Calculated properties

formula  symmetry  system  method  work function Φ [eV]  experiment
Co1 Ge1 Ni1 Si1(010) surface  Pmc2_1  17.5 Å thick film  GGA-PBEsol  4.39  -
ThCr2Si2-type SrCo2P2  I4/mmm  (101) surface, 10.6 Å film  DFT-LDA  4.64  -
LuBi  -  (001) film, about 12 Å thick, with Sb for the outermost Bi  PBE+D3(BJ)  3.99  -
rocksalt HfN(110) surface  -  12.8 Å thick film  GGA-PBEsol  3.80  HfN (Fm-3m): work function 3.7 eV
Ni2GeSi  P21/m  (010) surface, 10.1 Å film  PW91  4.77  -
C1 Ge1 Si2(100) surface  Pmn2_1  5.0 Å thick film  GGA-PBE  4.98  -
Rh2 Si2 Th1(100) surface  I4/mmm  8.1 Å thick film  GGA-PBEsol  4.19  -
VO2(B)  -  (100) surface, 17.2 Å thick film  GGA-PBEsol  4.59  VO2 (P21/c): work function 4.81 eV